Simulation summary

non-crystalline InGaZnO4 formed by cooling at 3 kelvin per picosecond, In atom (with a share of the trapped electrons; neighbours O at 2.13, 2.21, 2.24, 2.27 and 2.47 Å; nearest metal In at 2.84 Å; 5.51 Å from the defect) at an O vacancy holding one H (charge -1; as H on metal; the missing O was bonded to 1 In, 1 Ga and 2 Zn; nearest metals Zn at 1.6 Å, Zn at 1.9 Å, Ga at 2.2 Å, In at 2.6 Å and Ga at 3.0 Å) by r2SCAN meta-GGA (remark: such values missed their lab check, which had only other elements; a learned potential made the glass; metals trap two of the electrons, and in HSE06 such forms are almost never as stable as charge +1; the sign means little, as η is near 1) -> QCC C_Q for In-115 245 MHz, EFG asymmetry parameter η 0.90